Simulation summary

According to PBEsol (partly with r2SCAN force constants) + T-matrix and Boltzmann transport, Si on Be's site in wurtzite BeO [P63mc] (neutral, 1e20 defects/cm³, averaged over directions) (remark: the same calculation in r2SCAN missed its lab check; rough, as a distortion around the defect is nearly unstable) has a lattice thermal conductivity (T = 300 K, boundary mean free path Λ$_b$ = 20 nm) of 39.7 W/m·K, a lattice thermal conductivity (T = 300 K, boundary mean free path Λ$_b$ = 100 nm) of 74.8 W/m·K and a lattice thermal conductivity (T = 300 K, boundary mean free path Λ$_b$ = 1000 nm) of 102 W/m·K.
At the optB88-vdW//rev-vdW-DF2 level, an adlayer of CHC on Al-terminated γ-TiAl(110) (1.37 nm² cell) (remark: not checked against measurements; the surface itself rearranges; at best metastable in rev-vdW-DF2) shows a ΔE$_f$ per adsorbate at 11.7 nm^-2 vs. CH$_4$(g) and H$_2$(g), mean of 3.02 eV.
At the r2SCAN+rVV10 level, BMe3 adsorbed on amorphous SiO2 with 4.1 OH per nm² (coverage 0.69 × 10¹⁴ cm⁻², molecular state) (remark: one small patch, and a learned potential made the glass; the surface is metastable, as it has a lower form) shows a deformation energy of the substrate of 0.02 eV, an adsorbate deformation energy of 0.02 eV, an interaction energy between the distorted adsorbate and distorted surface of -0.63 eV and an E$_{ads}$,nl (nonlocal dispersion part of the adsorption energy) of -0.38 eV.
At the RPBE//rev-vdW-DF2 level, adsorbed Mo(PF$_3$)$_3$ on Si-terminated tetragonal MoSi$_2$(112) (remark: the same calculation in rev-vdW-DF2 missed its lab check) shows a ΔE$_f$ [Mo(s), HF(g), PH$_3$(g), H$_2$(g) reference] of -4.55 eV.
According to PBEsol + Boltzmann transport with a constant mean free path, BaHg [Pm$\bar{3}$m] (crystal structure from r2SCAN) (remark: the same calculation in r2SCAN missed its lab check; the mean Hall coefficient's sign depends on the scattering that is assumed) has an effective carrier density derived from the magnitude of the averaged Hall coefficient at 295 K of 3.30 ×10²² cm⁻³ and a μ$_{Hall}$/ℓ (T = 295 K, MFP ℓ in nm) of 1.28 cm²/(V s).
At the DFT-r2SCAN level, the nitrogen-nitrogen pair ($\mathrm{N_{O}}$–$\mathrm{N_{O}}$) in HfO$_4$Si [I4$_1$/amd] (charge 0, atom: Hf with 2 N at 2.06 to 2.23 Å and 6 O at 2.08 to 2.40 Å, 2.1 Å from the defect) shows a ground-state Bader charge of Hf of 2.61 e and a Δq$_{Bader}$(Hf) relative to the pristine bulk of -0.13 e.
According to HSE06 on r2SCAN geometries, an O atom (bonded to 2 In, 1 Ga and 1 Zn; 2.69 Å from the defect) at interstitial H (charge -1; as H on metal; nearest metals Zn at 1.6 Å, Ga at 1.9 Å, Zn at 2.3 Å, Ga at 2.8 Å and Ga at 3.0 Å) in amorphous In-Ga-Zn-O (In:Ga:Zn = 2:3:1) (remark: such values missed their lab check; a learned potential made the glass; usually not the lowest form at this charge) has an electric quadrupole coupling constant C_Q of the O-17 nucleus of 2.95 MHz.
At the PBE0-D3(BJ)//ωB97X-D3(BJ) level, the gas-phase dissociative electron attachment e⁻ + NbO2Br → NbOBr + O⁻ (remark: not checked against measurements) shows a 0 K thermochemical limit for the reaction of 5.14 eV.
At the HSE06 on r2SCAN geometries level, an O atom (bonded to 1 Ga and 3 Zn; 2.90 Å from the defect) at interstitial H (charge +1; as a hydroxyl; nearest metals Zn at 2.4 Å, Ga at 2.4 Å, Ga at 2.5 Å, Ga at 2.5 Å and Zn at 2.6 Å) in amorphous In-Ga-Zn-O (In:Ga:Zn = 1:3:6) (remark: such values missed their lab check; a learned potential made the glass; includes a lasting rearrangement of the glass) shows an electric quadrupole coupling constant C_Q of the O-17 nucleus of 1.83 MHz.
At the RPBE//rev-vdW-DF2 level, CH$_3$C* on N/Ti-terminated TiN(100) (lateral cell area: 1.07 nm²) (remark: not checked against measurements) shows a ΔE$_f$ per adsorbate at 7.5 nm^-2 vs. CH$_4$(g) and H$_2$(g), mean of 3.96 eV, a ΔE$_f$ per adsorbate at 8.4 nm^-2 vs. CH$_4$(g) and H$_2$(g), mean of 4.12 eV, a ΔE$_f$ per adsorbate at 9.3 nm^-2 vs. CH$_4$(g) and H$_2$(g), mean of 4.30 eV and a ΔE$_f$ per adsorbate at 11.2 nm^-2 vs. CH$_4$(g) and H$_2$(g), mean of 4.64 eV.
At the ωB97X-D3(BJ) level, the gas-phase oxygen transfer RhCp + N2O → RhOCp + N2 shows a Hirshfeld charge q_Rh in reactant 1 of 0.23 e, a length of the reacting N–O bond in the second reactant of 1.18 Å, a second-reactant Mayer bond order for the N–O bond that undergoes reaction of 1.74 and a reaction-site N charge in the second reactant from Hirshfeld population analysis of 0.22 e.
According to RPBE ΔSCF on r2SCAN+rVV10 geometries, an I atom (bonded to Si) of intact adsorbed SiH2I2 on Ru(0001), with a quarter layer of O in hcp hollows (2×2) (coverage 0.99 per nm²) (remark: not checked against measurements; at best metastable, as a reacted form is lower; a charge-transfer final state, so the main line may lie higher) has an I 3d5/2 binding energy shift relative to I bonded to Si in gas-phase SiH$_2$I$_2$ (work function of the adsorbate-free surface added) of -2.79 eV.
At the ωB97M-V without VV10//ωB97X-D3(BJ) level, gaseous Mo(NtBu)2H (name: bis(tert-butylimido)hydridomolybdenum) (remark: not checked against measurements) shows a static isotropic electronic polarizability α$_{iso}$ of 25.2 Å^3.
At the r2SCAN+rVV10 level, clean NiAl(110) with adsorbed HCHO (coverage 1.08 × 10¹⁴ cm⁻², molecular state) shows a Q$_{Bader}$(adsorbate), net of -1.16 e and an adsorption-induced work function change of -0.26 eV.
According to DFT (LDA), the polar Pca2₁ phase of ZrO$_2$ with 3.12 cat.% Ca and compensating vacancies on 1.56% of O sites (film orientation (111), -2% biaxial strain, Zr$_{31}$CaO$_{63}$ simulation cell, one quasi-random structure) (remark: not checked against measurements) has a calculated energy gap (counting any defect levels) of 3.5 eV.
At the transition-state theory on HSE06-D3(BJ)//r2SCAN+rVV10 level, butylamine adsorbed on amorphous Al$_2$O$_3$ surface bearing 7.2 OH groups per nm² (10 Pa gas pressure, 1.11 nm² cell) (remark: not checked against measurements; one patch of a glass that a learned potential made; the slab has a lower form) shows a common logarithm of the fraction of sites occupied by the intact molecule at equilibrium at 250 °C, disregarding reactions of 0.0.
According to r2SCAN+rVV10, wurtzite Al0.75Sc0.25N with As on 2.08% of the anion sites (stress-free, one quasi-random Al36Sc12N47As cell, single domain) has a clamped-ion piezoelectric stress constant e33 of -0.48 C/m2, an internal-relaxation part of the piezoelectric stress coefficient e33 of 2.64 C/m2 and a clamped-ion elastic constant C33 of 386 GPa.
According to rev-vdW-DF2 on r2SCAN+rVV10 geometries, the reaction Si-O + NH3 → Si-NH2 + H-O of one molecule with one Si-O bond in Si$_4$O$_5$N$_2$ in the amorphous state (one representative site, d(Si–O) = 1.61 Å, ∠Si–O–Si = 131°, attacked Si bound to 3 O + 1 N, leaving O to 2 Si) (remark: the same calculation in r2SCAN+rVV10 missed its lab check on reaction energies; a learned potential made the glass; the attacked bond doesn't fully break) has an overall reaction energy from the free gas molecule and guest-free glass to the product (negative if downhill) of 1.84 eV.
At the HSE06 (relaxed in HSE06) level, an extra H2O (molecular or dissociated to form two hydroxyls) in amorphous Ga$_2$O$_3$ (at a site beside a void where it rests at charge 0 as two hydroxyls, with O bonded to Ga at 1.93 Å, Ga at 2.07 Å, Ga at 2.23 Å, and O bonded to Ga at 1.98 Å, Ga at 2.05 Å) (remark: a learned potential made the glass; not checked against measurements, and a related check on crystals missed; one site in one model) shows an E(2 OH) − E(intact molecule) of -0.25 eV.
According to CCSD(T)//ωB97X-D3(BJ), the gas-phase dissociative electron attachment e⁻ + Si(NC4H8) → Si⁻ + NC4H8 (ligand: pyrrolidino) (remark: not checked against measurements) has a 0 K thermochemical limit for the reaction of 2.49 eV.
According to r2SCAN-D4//ωB97X-D3(BJ), the gas-phase ion-pair formation e⁻ + SnMe(OMe)3 → Sn(OMe)3⁻ + CH3⁺ + e⁻ (remark: not checked against measurements) has a 0 K thermochemical limit for the reaction of 9.72 eV.
According to DFT (LDA), an antiparallel bilayer of MoSe2 on WSe2 in AbA CbC stacking (sites lettered from the bottom, anions in capitals, strained to a common lattice, in an applied vertical field D/ε0, positive upward, atoms held fixed) (remark: not checked against measurements) has an energy relative to AbA BaB stacking at 2 V/nm of 35.96 meV per unit cell.
According to RPBE, one ruthenium adatom on a 1×1 commensurate copper overlayer two atomic layers thick on Rh(111) (remark: not checked against measurements; the search for paths was incomplete; the added element's arrangement is assumed) has an adatom migration barrier for hopping in the most favorable direction of 0.032 eV and an exchange-mechanism migration barrier of the adatom at the surface of 0.450 eV.
According to r2SCAN+rVV10, the band of the N-C stretch of CH3 bonded to N (the 3rd highest in wavenumber of 3 such; 2 modes per cell) at the reacting site after the step N-H* + Hf(NEtMe)4 → N-Hf(NEtMe)3* + HNEtMe on (0001)-oriented β-Si$_3$N$_4$ with 6.0 NH$_2$ and 6.0 NH surface species per nm² (A$_{cell}$ = 1.5 nm²) (remark: such values missed their lab check in r2SCAN+rVV10; the product may have lower forms) has a position of the band's lowest-lying mode in the harmonic approximation of 995 cm-1 and a harmonic wavenumber of the highest mode in the band of 1006 cm-1.